Computed values

We ran DFT-PBEsol on BaPt3 [C2/m] and found that its density of states within about 0.4 eV of the Fermi energy is 0.562 states/eV per atom.
We ran DFT-PBEsol on a neutral tungsten vacancy (VW) (site 2 of 3) in W$_3$Mo [C2/m] (32-atom simulation cell, Mo-rich chemical potentials) (remark: doubtful) and found that its defect formation energy is 3.3 eV.
When PdNb$_2$Se$_3$S$_3$ [Cm] is calculated with rVV10, the calculated band gap E$_g$ is 0.0 eV.
When Ta2RuCo3Ni2 [Cmmm] is calculated with DFT-PBEsol, the bulk modulus K is 261 GPa.